With r2SCAN molecular dynamics, we obtain for one impact of a neutral 25 eV Ar atom on Si(100)-(2×1)-Cl (one per dimer atom) with 6.8 F per nm² in place of Cl (incident at 0° to the surface normal, trajectory 1.31 Å and 0.63 Å from two Si atoms at 2.5 Å and 3.8 Å below the top respectively, 0 K slab, depth zero at the host's highest atom and increasing inward) (remark: one trajectory, not a mean) a kinetic energy of the projectile (at 37.3 fs) of 22.09 eV, a kinetic energy of the projectile (at 43.5 fs) of 19.33 eV, a kinetic energy of the projectile (at 54.5 fs) of 12.22 eV, a kinetic energy of the projectile (at 72.4 fs) of 4.26 eV, a kinetic energy of the projectile (at 223.1 fs) of 0.41 eV and a kinetic energy of the projectile (at 373.1 fs) of 0.16 eV.